Calculated properties

[rev-vdW-DF2] uncoated MgO(100) substrate, ordered monolayer of the phosphonic acid C4H11O3P (R-PO(OH)2 → RPO3H* + H*, R = butyl, H* on a surface anion), 3.79 × 10¹⁴ molecules/cm², 1 per cell (remark: this kind of calculation missed its lab check; such changes were mostly too negative): work function shift ΔΦ on coating (vacuum-level step, excluding band bending) = 1.00 eV